DFT results

1. bare α-Al2O3(1-102), etch step *AlBr + HBr(g) → *AlBr-Br + H (on 1 O), where Br is shared with Al (HBr splitting its H-Br bond; once the site has reacted with 1 HBr), 1.22 nm² cell: RPBE//r²SCAN+rVV10 (remark: not checked against measurements) adsorption energy before reaction (negative if bound) -0.14 eV, reaction energy (from the separated reactants to the product) -0.60 eV
2. amorphous In-Ga-O with In:Ga = 1:5, O atom (of a hydroxyl; neighbours Ga at 2.07 Å (which has 5 O), In at 2.24 Å (6 O), In at 2.26 Å (6 O); H at 0.978 Å; 0.98 Å from the defect) at interstitial H (charge +1; as a hydroxyl; nearest metals In at 2.4 Å, Ga at 2.5 Å, In at 2.6 Å, Ga at 3.0 Å and Ga at 3.4 Å), 1 eV broadening, energy scale calibrated to ZnO's measured peak: r²SCAN with a full core hole (remark: such values missed their lab check; a learned potential made the glass) onset of the O K-edge absorption (where the cross-section reaches 0.25 Mb) 533.80 eV, centroid of the O K-edge absorption (over 528 to 548 eV) 539.52 eV, peak energy of the O K-edge absorption (1st of 3 peaks) 535.9 eV, peak energy of the O K-edge absorption (2nd of 3 peaks) 539.4 eV, peak energy of the O K-edge absorption (3rd of 3 peaks) 542.0 eV
3. Ge(111), each top Ge atom capped by one H, after adsorption of 3.2 HCl nm⁻², removal of one surface atom as GeH2Cl(g), 1.25 nm² cell: r²SCAN+rVV10 (remark: not checked against measurements; a rebuilt layer, which a real surface needn't reach; an upper bound) removal energy (at the easiest site found, with any ligands taken from the surface) 3.06 eV
4. product complex of the gas-phase abstraction Cu(hfac)(cod) + OH → Cu(cyclo[CH2CH2CHCHCH2CHCHCH])(hfac) + H2O, doublet; cod: 1,5-cyclooctadiene, hfac: hexafluoroacetylacetonate: ωB97M-V//ωB97X-D3(BJ) (remark: not checked against measurements) enthalpy at 298 K relative to the separated reactants -157.7 kJ/mol
5. zinc-blende gallium arsenide, nitrogen interstitial defect, charge 0, C2v symmetry, local vibrational mode: the 2nd highest of 3: r²SCAN share of the mode's kinetic energy (on the defect's N) 0.91, share of the mode's kinetic energy (on a Ga 1.91 Å from the defect's N, the higher in share of 2 such) 0.04, share of the mode's kinetic energy (on a Ga 1.91 Å from the defect's N, the lower in share of 2 such) 0.04, angle of the motion from a ⟨110⟩ direction (for the defect's N) 3 degrees
6. interstitial H near the Ge(001)/SiO₂ interface, 1.0 Å into the amorphous SiO2 from interface 2, bonded to 1 O at charge +1, bonded to 1 O at charge -1: HISS (remark: one site in one model; the H stays a proton, with its electrons on the stack's own atoms; the same calculation in HSE06 missed its lab check) transition level above valence band of Ge (+1/0) 0.57 eV
7. CH_ad → C_ad + H_ad on Al/Co-terminated CoAl(110): r²SCAN+rVV10//rev-vdW-DF2 (remark: not checked against measurements; the slab's lower magnetic state isn't used) reaction energy (each species adsorbed separately) -0.25 eV
8. gas-phase reaction InH(CH₃)₂ + H₂ → InH₂(CH₃) + CH₄: transition-state theory with Eckart tunneling on PBE0-D3(BJ)//ωB97X-D3(BJ) (remark: the same calculation in ωB97M-V missed its lab check on rates) log10 of the rate constant in cm³ molecule⁻¹ s⁻¹ (100 °C, high-pressure limit) -29.2, log10 of the rate constant in cm³ molecule⁻¹ s⁻¹ (200 °C, high-pressure limit) -25.8, log10 of the rate constant in cm³ molecule⁻¹ s⁻¹ (300 °C, high-pressure limit) -23.4, log10 of the rate constant in cm³ molecule⁻¹ s⁻¹ (400 °C, high-pressure limit) -21.7
9. gas-phase reaction BCl(OH)₂ + H₂O → B(OH)₃ + HCl: transition-state theory with Eckart tunneling on ωB97M-V//ωB97X-D3(BJ) (remark: this method missed its lab check on rates) log10 of the reaction probability per collision (100 °C, high-pressure limit) -10.9, log10 of the reaction probability per collision (200 °C, high-pressure limit) -9.5, log10 of the reaction probability per collision (300 °C, high-pressure limit) -8.5, log10 of the reaction probability per collision (400 °C, high-pressure limit) -7.8
10. glassy In₂O₃, O atom (bonded to 4 In at 2.14 to 2.41 Å), defect-free, quenched sample 6: LAK on r²SCAN geometries (remark: such values missed their lab check; a learned potential made the glass) quadrupole coupling C_Q of ¹⁷O -3.65 MHz
11. β-Si₃N₄(0001) with 6.0 NH₂/nm² and 6.0 NH/nm², band of the antisymmetric C-H stretch of CH3 bonded to N (the lower in wavenumber of 2 such; 2 modes per cell) at the reacting site after the step N-H* + Mo(NtBu)2(NMe2)2 → N-Mo(NtBu)2(NMe2)* + HNMe2, 1.5 nm² cell: rev-vdW-DF2 (remark: such values missed their lab check in r2SCAN+rVV10; the product may have lower forms) harmonic wavenumber (intensity-weighted mean) 2905 cm-1
12. c-silicon, complex of gold at a substitutional site and gallium at a substitutional site, charge -2, atom: Au with 3 Si at 2.36 Å and 1 Ga at 2.61 Å, part of the defect: r²SCAN ΔSCF (remark: such values missed their lab check, which had only other elements; the reference defect: the ground state's spin is unsure; one k-point can split like atoms by about 0.3 eV; the frozen core may make Au's shifts too large; less sure, as charge may have moved towards the hole) core-level Au 4f binding-energy shift (relative to Au on Si's site at charge -1) -0.66 eV, final-state (screening) part of the Au 4f shift (relative to Au on Si's site at charge -1) 0.11 eV
13. Mo(110)-(2×1)-O with O in threefold hollows at half-monolayer coverage, band of the rock of NH2 bonded to Mo and N (mixed with the twist of NH2 bonded to Mo and N; bend of NH bonded to two Mo and N; one mode per cell) at the reacting site after the step N2H4 → NHNH2* + H* (N2H4 dissociates at a bond to H), 1.1 nm² cell: PBEsol (remark: not checked against measurements; the product may have lower forms) infrared intensity (per cell, field normal to the surface) 0.0 km/mol
14. amorphous In-Zn oxide (In:Zn = 2:1), O atom (bonded to 4 In; 2.64 Å from the defect) at an O vacancy with one H 3.3 Å away (charge -1; as H on metal; the missing O was bonded to 3 In and 1 Zn; the metals nearest to the vacant site are In at 1.8 Å, In at 1.9 Å, In at 2.0 Å, In at 3.4 Å and In at 3.5 Å): LAK on r²SCAN geometries (remark: such values missed their lab check; a learned potential made the glass; metals trap two of the electrons, and in HSE06 such forms are almost never as stable as charge +1) quadrupole coupling C_Q of ¹⁷O -0.97 MHz
15. Si₄₀O₄₀N₁₈C₁₀H₁₄ model of amorphous SiOCN with 11 at.% hydrogen, reaction Si-O + HBr → Si-Br + H-O of one molecule with one Si-O bond, at one 1.61 Å bond picked as typical, with the attacked Si bonded to 2 O, 1 N and 1 C, and the leaving O to 2 Si at an angle of 152° to the bond: transition-state theory on r²SCAN+rVV10 (remark: not checked against measurements; the glass is a bond-switching model; may be several orders of magnitude too high; the attacked bond doesn't fully break; no tunnelling or back reaction) log10 of the rate constant in s⁻¹ (once the molecule is beside the bond, 25 °C) -28.8, log10 of the rate per bond in s⁻¹ (in equilibrium with the gas at 1 bar, 25 °C) -28.8
16. HfAl₃ (I4/mmm, #139), jump of one host Hf atom into a neighboring Hf vacancy, 3.92 Å jump with fractional vector 0, -1, 0, D022 structure: PBEsol + a wind-force scattering model (remark: the same calculation in r2SCAN missed its lab check; may depend on the cell's size; another atom leaves its site on the way; its sign is often wrong in transition metals) electron-wind coefficient K, the wind's effective charge times the resistivity (negative if pushed along the electron flow) (current along the jump) -371 μΩ cm
17. AlTiN₂ (I4₁/amd, #141), carbon interstitial defect, another low site, C takes a site of N and pushes that atom out, C next to 3 Al and 3 Ti, host N displaced off the lattice sites, 0.04 Å from the nearest ideal N site: r²SCAN Bader charge of C -2.43 e, Bader volume of C 13.6 Å³
18. CpHf(NMe2)3 adsorbed on clean Rh(111), coverage 1.01 per nm², intact: vdW-DF2 (remark: the same calculation in r2SCAN+rVV10 missed its lab check; partly dissociated, with a bond stretched by over 18%) adsorption energy (negative if bound) -1.20 eV
19. amorphous In-Ga-Zn oxide (In:Ga:Zn = 2:1:3), O atom (bonded to 1 In and 3 Zn at 1.93 to 2.11 Å), defect-free, quenched sample 3: r²SCAN with semicore states (remark: such values missed their lab check; a learned potential made the glass) quadrupole coupling C_Q of ¹⁷O 2.22 MHz
20. Al-site Mn at the commensurate RuAl(110)/TaN(0001) heterointerface, with TaN in the WC structure type and Ta-terminated, most stable site, one solute atom per 1.51 nm², matched at 6:10 surface cells, rotated by 24.7°, TaN strained by 1.6% and -0.5%: r²SCAN (remark: an idealized interface, with no sites tried inside the TaN) shortest Mn-Ru distance from the solute 2.56 Å, shortest Mn-Al distance from the solute 2.83 Å, Bader charge of the Mn solute 0.71 e, Hirshfeld magnetic moment of the Mn solute 3.10 μB, Voronoi volume of the Mn solute 13.5 Å³
21. bare monoclinic ZrO2(-111), Ti atom (bonded to 4 Cl, and to O of the surface) of intact adsorbed TiCl4, coverage 0.75 per nm²: HSE06 ΔSCF on r²SCAN+rVV10 geometries (remark: not checked against measurements; less sure, as electrons probably drifted into a level that the hole pulls down; less sure for a transition metal in a compound) core-level Ti 2p3/2 binding-energy shift (relative to Ti bonded to 4 Cl in gaseous TiCl4) -1.56 eV
22. amorphous indium gallium zinc oxide with an atomic ratio of In:Ga:Zn = 2:1:1, O atom (bonded to 2 Ga and 1 Zn; to 1 In, 2 Ga and 1 Zn without the defect; 1.56 Å from the defect) at an O vacancy (charge +2; the missing O was bonded to 1 In, 2 Ga and 1 Zn; nearest metals In at 1.9 Å, Ga at 2.2 Å, Zn at 2.2 Å, Ga at 2.3 Å and Zn at 2.9 Å): HSE06 on r²SCAN geometries (remark: such values missed their lab check; a learned potential made the glass; the sign means little, as η is near 1) quadrupole coupling C_Q of ¹⁷O 4.14 MHz
23. oxidation of the Si–Si bond in the silicon cluster model SiF₃-SiH₃ by ClO⁻ in aqueous solution, 3 further explicit waters, etchant at 1 mol/L, a second alternative to the lowest path found, multistep oxidation: LC-ωPBE-D3(BJ)/SMD//B3LYP-D4 (remark: this method missed its lab check; rough, as a constrained structure stands in for a saddle; only the oxidant's O transfer was searched, and its Cl transfer may be much faster) Gibbs energy barrier at 25 °C (largest rise from the reactants or any minimum reached first) 83.2 kJ/mol
24. wurtzite gallium nitride, complex of an arsenic substitutional on nitrogen and a lithium substitutional on gallium, charge -1, spin 1/2, about C3v symmetry, nucleus: Ga with 3 N at 1.93 to 1.95 Å and 1 As at 2.30 Å, 2.3 Å from the atom with the most spin, mean of 3 alike: r²SCAN on HSE06 geometries (remark: the isotropic part lacks core polarization; in a test radical the isotropic part was over 25% off the all-electron value) isotropic ⁶⁹Ga hyperfine coupling a -6.06 MHz, axial ⁶⁹Ga hyperfine coupling b (A∥ = a + 2b) 6.68 MHz